DFT results

compound	space group	theory	longitudinal speed of sound [km/s]	transverse speed of sound [km/s]	Debye temperature [K]	measured
double perovskite Ba₂NiWO₆	-	vdW-DF-cx	5.57	3.10	436	-
cubic Ba₄Cu₃Ge₂₀	Pm3̄n, no. 223	rev-vdW-DF2	4.02	2.13	248	Debye temperature = 258 K (clathrate, single crystal, single-crystal X-ray diffraction)